When an S atom (bonded to O of the surface; accepting an H bond from O) of adsorbed atomic S on α-quartz SiO2(0001) with 9.7 geminal silanols per nm² (coverage 0.70 per nm²) is calculated with r2SCAN on r2SCAN+rVV10 geometries (remark: at best metastable, as a reacted form is lower), the S Bader charge (ground state) is -0.12 e, the Bader charge on core-ionised S, counting the hole's positive charge is 0.34 e and the increase in the adsorbate's Bader electron population with the core hole (an overestimate of the charge transfer) is 0.54.

We ran HSE06 on r2SCAN geometries on an O atom (bonded to 2 In and 2 Zn at 1.98 to 2.23 Å) in amorphous In-Ga-Zn-O (In:Ga:Zn = 2:1:3) (quenched, defect-free, sample ID 3) (remark: such values missed their lab check; a learned potential made the glass) and found that its oxygen-17 quadrupolar coupling C_Q is -2.79 MHz.

We ran GGA-PBEsol on zirconium diffusing through bulk iridium (remark: the same calculation in r2SCAN missed its lab check) and found that its total activation energy for diffusion is 4.46 eV.

When an added Ge atom in a-Ni55W45 (seeded in the largest open-volume sites and relaxed, site-averaged) is calculated with PBEsol on r2SCAN geometries (remark: the same calculation in r2SCAN missed its lab check; a learned potential made the glass; other atoms move most in some hops; some hops end in hardly any well; single hops understate the barrier to diffusion), the lowest single-hop migration barrier is 1.80 eV.